Cr₂MgTe₄ (space group I4₁/amd, No. 141), Co(Cr), 1 in every 8 substituted
functional: hybrid DFT (HSE06)
remark: doubtful: it includes the strain energy of another functional's geometry
substitution energy: 1.29 eV